Simulation summary

Compound, Symmetry, Theory, Mean atomic volume [A^3/atom]
LaYPd2Ga2, P-3m1, r2SCAN+rVV10, 21.1
Na2InGaS4, I-42m, PET-MAD-S 1.6 (machine-learned potential), 24.8